{"formula": "Y7RuI12", "sg": "R-3", "xc": "r²SCAN+rVV10", "site moments (Ru) [μB]": -0.10}
{"formula": "InPt₆Cr", "sg": "P4/mmm", "xc": "r²SCAN", "site moments (Cr) [μB]": 3.02}
{"formula": "SnEu₂Sr₂F₁₀", "sg": "I4/mmm", "xc": "r²SCAN", "site moments (Eu) [μB]": 6.74}
{"formula": "MnSnVF6", "sg": "P-31c", "xc": "r²SCAN+U", "site moments (Mn) [μB]": 4.27, "site moments (V) [μB]": -2.28}